Simulation summary

Q: What does hybrid DFT (HSE06) give for substitutional lithium on the carbon site in 4H-silicon carbide (4H polytype, quasi-cubic (k) C site, charge +1, Li relaxed off the site, like an interstitial beside a vacancy) (remark: from a small supercell, whose images affect the defect strongly)?
A: The d(Li–Si) for the 3rd–4th closest Si atoms among the neighbours of Li and of its original site is 2.30 Å, the radial force constant for the 3rd to 4th shortest Li–Si contacts (counting Si atoms neighbouring Li or its unrelaxed site) is 4.2 eV/Å², the Li–Si distance (5th nearest Si among the neighbors of Li and of its original site) is 2.33 Å, the Li–Si bond-stretching force constant (5th closest Si atom among the neighbours of Li and of its original site) is 3.6 eV/Å², the Li–Si distance (6th nearest Si among the neighbors of Li and of its original site) is 2.35 Å and the Li–Si bond-stretching force constant (6th closest Si atom among the neighbours of Li and of its original site) is 3.9 eV/Å².